First-principles data

With r2SCAN+rVV10, we obtain for an F atom (in F5Mo; bonded to Mo) of reacted MoF6 (split into F5Mo (on Al and Ru) and F (on Al and Ru)) on clean RuAl(110) surface (coverage 1.00 per nm²) (remark: other products may be lower) a bond length F-Mo of 1.84 Å and a height above the adsorbate-free surface's top heavy atom of 3.0 Å. Calculations on gaseous InMe(dmp)⁻ (anion of: (3-dimethylaminopropyl)(methyl)indium) with ωB97M-V//ωB97X-D3(BJ) yield a ground-state spin multiplicity of 1. Calculations on a substitutional magnesium dopant (Mg_{Nb}) in Nb (#229) with r2SCAN (remark: the same calculation in PBEsol missed its lab check) yield an isotropic principal value of the elastic dipole (positive if it expands the crystal) of 2.1 eV. With r2SCAN+rVV10, we obtain for WCl6 on unpassivated, bare Ir(111) (coverage 0.98 per nm², intact) (remark: at best metastable, as a reacted form is lower in r2SCAN+rVV10) a shortest bond from adsorbate Cl to surface Ir of 2.35 Å, a shortest bond from adsorbate W to surface Ir of 2.33 Å and a largest change in W-Cl bond length on adsorption of 0.309 Å.